MgO [Fm-3m], vanadium (V, which isn't a vacancy) on Mg's site, charge +2, spin 1/2, about D4h symmetry, nucleus: Mg with 6 O at 2.06 to 2.13 Å, 3.01 Å from the atom with the most spin, mean of 4 alike by HSE06 (remark: the isotropic part lacks core polarization) => principal value of A(²⁵Mg) with the lowest magnitude -1.21 MHz, magnesium-25 hyperfine interaction along the principal axis of second-strongest coupling -1.22 MHz, largest-magnitude principal value of the ²⁵Mg hyperfine tensor -1.87 MHz